Computed values

| Compound | Case | Theory | Remark | Molecular adsorption energy (negative if bound) [eV] |
|---|---|---|---|---|
| Si-CH₃-terminated amorphous SiO₂ (4.1 groups per nm²) | (cyclopentadienyl)tris(dimethylamido)hafnium adsorbed, surface cell area 1.45 nm² | rev-vdW-DF2//r2SCAN+rVV10 | not checked against measurements; one patch of a glass that a learned potential made; the slab may have a lower form | -0.70 |